Simulation summary

formula & space group & theory & result & lab value \\
\hline
HfTaSi$_{4}$ & P2/c, #13 & MACE-MPA-0 (machine-learned potential) & shear modulus (Hill average) 109.4 GPa; Young's modulus (Hill average) 274.0 GPa & - \\
rock-salt InN & Fm-3m & r²SCAN & shear modulus (Hill average) 106.3 GPa; Young's modulus (Hill average) 267.7 GPa; elastic constant C11 289.0 GPa; elastic constant C12 133.9 GPa; elastic constant C44 131.3 GPa & - \\
Zr$_{2}$VRu$_{3}$Si$_{3}$ & Amm2, #38 & SevenNet-0 (machine-learned potential) & shear modulus (Hill average) 46.06 GPa; Young's modulus (Hill average) 127.6 GPa & - \\
NaCl-type zinc sulfide & - & GGA-PBE & shear modulus (Hill average) 44.49 GPa; Young's modulus (Hill average) 114.0 GPa; elastic constant C11 133.9 GPa; elastic constant C12 63.25 GPa; elastic constant C44 51.93 GPa; Poisson's ratio (Hill average) 0.281 & ZnS (F-43m): Young's modulus = 74.5 GPa (Cleartran); ZnS (sphalerite, F-43m): Poisson's ratio = 0.29 (CVD material); ZnS (β, F-43m): shear modulus = 31.2 GPa \\
SnGe & P63/mmc & PET-OMat-S (machine-learned potential) & shear modulus (Hill average) 11.23 GPa; Young's modulus (Hill average) 31.11 GPa; energy relative to the C2/m structure 51.60 meV/atom & - \\
Na$_{3}$BiSe$_{4}$ & I$\bar{4}$3m, #217 & LDA & shear modulus (Hill average) 5.55 GPa; Young's modulus (Hill average) 15.45 GPa; elastic constant C11 33.73 GPa; elastic constant C12 18.69 GPa; elastic constant C44 4.52 GPa; Poisson's ratio (Hill average) 0.391 & - \\
MoCo$_{2}$ & P6$_{3}$/mmc, #194 & PET-OMat-S (machine-learned potential) & shear modulus (Hill average) 108.5 GPa; Young's modulus (Hill average) 275.3 GPa; elastic constant C11 359.6 GPa; elastic constant C12 117.6 GPa; elastic constant C13 123.3 GPa; elastic constant C33 334.4 GPa & - \\
Ir2NiCuAl4 & Cmmm & PET-OMat-S (machine-learned potential) & shear modulus (Hill average) 79.26 GPa; Young's modulus (Hill average) 206.3 GPa; Poisson's ratio (Hill average) 0.301; longitudinal speed of sound in a polycrystal 5.375 km/s; transverse speed of sound in a polycrystal 2.865 km/s; elastic Debye temperature 403.1 K & - \\
LaZn & Pm-3m & MACE-MPA-0 (machine-learned potential) & shear modulus (Hill average) 21.91 GPa; Young's modulus (Hill average) 56.32 GPa; elastic constant C11 61.24 GPa; elastic constant C12 35.02 GPa; elastic constant C44 30.90 GPa; Poisson's ratio (Hill average) 0.285 & - \\
Tl$_{2}$Te$_{5}$ & I4/m, #87 & GGA-PBE & shear modulus (Hill average) 6.89 GPa; Young's modulus (Hill average) 17.02 GPa; elastic constant C11 23.84 GPa; elastic constant C12 -1.88 GPa; elastic constant C13 5.64 GPa & - \\
ordered CsAuBr1.5Cl1.5 & Fmm2, #42 & PET-OMAD-S (machine-learned potential) & shear modulus (Hill average) 6.53 GPa; Young's modulus (Hill average) 17.07 GPa; Poisson's ratio (Hill average) 0.306; longitudinal speed of sound in a polycrystal 2.082 km/s; transverse speed of sound in a polycrystal 1.100 km/s; elastic Debye temperature 116.6 K & - \\
TaCrN$_{2}$ & Pmm2, #25 & PET-OMat-S (machine-learned potential) & shear modulus (Hill average) 183.7 GPa; Young's modulus (Hill average) 452.8 GPa; Poisson's ratio (Hill average) 0.233; longitudinal speed of sound in a polycrystal 6.829 km/s; transverse speed of sound in a polycrystal 4.031 km/s; elastic Debye temperature 626.0 K & - \\